Computed values

Formula	Space group	Functional	Remark	net magnetic moment μ [μB/atom]
orthorhombic magnesium niobium silicide MgNb2Si	#63	DFT-r2SCAN	-	0.0
MnZr3N5	Cm	DFT-r2SCAN	-	0.0
rhombohedral Ta5W2Fe6 intermetallic	#166	DFT-r2SCAN	-	0.0
orthorhombic cobalt gallium niobium oxide CoGaNbO6	#30	r²SCAN+U	-	0.1
CaRhAl	Pnma	DFT-r2SCAN	-	0.0
orthorhombic RuBi2 intermetallic	#58	r²SCAN+rVV10	-	0.0
tetragonal tin oxide Sn3O2	#129	r²SCAN+rVV10	-	0.0
TlPr2MnTe5	P2/c	DFT-r2SCAN	4f moments left out	0.0
InSbSiSe5	Pc	r²SCAN+rVV10	-	0.0
monoclinic lanthanum hafnium niobium oxide LaHfNbO5	#4	DFT-r2SCAN	-	0.0
monoclinic yttrium gallium nitride Y4GaN5	#10	DFT-r2SCAN	-	0.0
Sc2SnS4	Cmc21	r²SCAN+rVV10	-	0.0